Within PBEsol on HSE06 geometries, interstitial F next to interstitial H in bixbyite In2O3 (Ia-3) (charge +1, spin 1/2, about C1 symmetry, nucleus: In with 6 O at 2.10 to 2.22 Å, 2.22 Å from the atom with the most spin) (remark: the defect's images may have set the spin's place) is found to have an indium-115 quadrupole coupling constant eQV_zz/h of -117 MHz and a ∫(ρ↑ − ρ↓) dV over the atom's Voronoi cell of 0.003 electrons.